Crystal & Space group & Case & Method & Remark & Result \\
\hline
W2PtNi & Pmmm & +1.5% biaxial strain in the (001) plane & EAM (force field) & - & energy relative to the unstrained structure 5.219 meV/atom; avg. in-plane stress (+ = tension) 3.585 GPa \\
Fe5Co4Pt2Ni3 & P4mm & +1.5% uniaxial strain along [001] & SevenNet-l3i5 (machine-learned potential) & doubtful: it relaxed to a cell whose proportions differ from the given one's by over 8% & energy relative to the unstrained structure 0.478 meV/atom; σ_uniaxial (tensile > 0) 0.921 GPa \\
chromium diantimonide (CrSb2) & Fdd2 & under biaxial strain of -1.5% in the (010) plane & PET-OMat-S (machine-learned potential) & - & energy relative to the unstrained structure 3.778 meV/atom; avg. in-plane stress (+ = tension) -1.596 GPa \\
NbTaLi2O6 & R-3 & under biaxial strain of +2% in the (10-10) plane & MACE-MPA-0 (machine-learned potential) & - & energy relative to the unstrained structure 8.188 meV/atom; avg. in-plane stress (+ = tension) 5.859 GPa \\
chalcopyrite copper gallium diselenide & - & under biaxial strain of +1.5% in the (001) plane & r²SCAN+D4 & - & energy relative to the unstrained structure 2.541 meV/atom; avg. in-plane stress (+ = tension) 1.242 GPa \\
Hg2Ca3 & P4/mbm & under biaxial strain of -0.75% in the (110) plane & CHGNet 0.3.0 (machine-learned potential) & - & energy relative to the unstrained structure 0.400 meV/atom; avg. in-plane stress (+ = tension) -0.282 GPa \\
Cd3Se2Te & P3m1 & +1.2% shear strain between [1-100] and [11-20] & DFT (PBEsol) & - & energy relative to the unstrained structure 0.183 meV/atom; shear stress 0.178 GPa \\
Mo5W2N7 & P-6m2 & (0001) biaxial strain, ε∥ = +3%, ε⊥ = 0 & PET-MAD-S 1.6 (machine-learned potential) & - & energy relative to the unstrained structure 35.22 meV/atom; avg. in-plane stress (+ = tension) 17.77 GPa \\